First-principles data

## interstitial hydrogen in amorphous indium gallium zinc oxide (In:Ga:Zn = 10:1:1)
HSE06 (relaxed in HSE06) + transition-state theory with r2SCAN prefactors results
remark: a learned potential made the glass; the activation energy is too high, to judge by measurements
standard deviation over samples of the activation energy of the defect's diffusivity (charge +1, 100 to 400 °C): 0.20 eV